Computed values

According to DFT (r2SCAN), orthorhombic SiGe (I212121, no. 24) has a lattice constant a of 5.547 Å, a lattice constant b of 5.547 Å, a lattice constant c of 11.09 Å, a density of 3.920 g/cm³ and a mean distance to the nearest neighbour of 2.381 Å.
At the DFT (PBE) level, tetragonal scandium iron phosphide (ScFe4P2) (P42/mnm, no. 136) shows a formation energy of -0.7 eV/atom.
According to DFT (PBEsol), orthorhombic TlGaPAs (Ima2, no. 46) has a theoretical band gap of 0.0 eV.
At the DFT (PBEsol) level, cubic intermetallic Pt3Ag (Pm-3m, no. 221) (at the lattice parameters of Pt3Zn) shows a mean distance to the nearest neighbour of 2.740 Å and a mean distance from the Ag site to its 12 nearest neighbours of 2.740 Å.